Calculated properties

r²SCAN gives LiSrBi (P4/nmm, #129) a hole mass (harmonic mean over directions) of 0.212 m_e. r²SCAN gives the W_Nb defect (next to 2 Cu and 12 Nb) in Nb₃Cu₂ (I4/mmm, #139) (1 in 15) a lattice constant a of 3.275 Å, a lattice constant c of 14.49 Å, a mean distance from the doped site to its 14 nearest neighbours of 2.949 Å and a change in volume per atom of -0.634 %. r²SCAN predicts that the Cu_S× defect in Cu₂ZrSSeTe (P1̄, #2) (24-atom cell) has a net spin moment of the cell of 1 μB and a largest spin moment on one atom of 0.183 μB. In the lab, undoped AgAlS2 (chalcopyrite, I-42d) shows a band gap of 3.13 eV. PBEsol gives Pb substituting for Ag in chalcopyrite AgAlS2 (I-42d) (1 in 8) a calculated widest gap near the Fermi level of 1.419 eV and a calculated gap between filled and empty levels of 0.000 eV. HISS predicts that the YTOS (1 0 1) surface (I4/mmm, #139) (11.1 Å film) has an electron affinity of 3.1 eV. r²SCAN gives Fe3Ni5 (Cmmm) a density of states within about 0.4 eV of the Fermi level of 0.630 states/eV per atom, a spin polarisation near the Fermi level of -58.17 % and a largest spin moment on one atom of 3.019 μB. TM gives the Ge_Ga defect in Co₃GaC (Pm3̄m, #221) (1 in 7) a density of states within about 0.4 eV of the Fermi level of 0.786 states/eV per atom. MS-PBEl predicts that delta-AuSn has a density of states within about 0.4 eV of the Fermi level of 0.315 states/eV per atom.